Crystal & Space group & Case & Theory & Result \\
\hline
AsBi$_2$S (11$\bar{2}$0) surface & R$\bar{3}$m, #166 & 6.0 Å thick film & LDA & γ$_{surf}$ 0.6 J m-2 \\
FeNi$_2$Pt (100) surface & I$\bar{4}$m2, #119 & 7.3 Å thick film & r2SCAN+rVV10 & net magnetic moment μ 1.3 μB/atom \\